First-principles data

Task: estimate the LAK result for Hf2ZrVTiN5 (Imm2) (remark: doubtful: it includes the strain energy of another functional's geometry).
Answer: E_f -1.62 eV atom⁻¹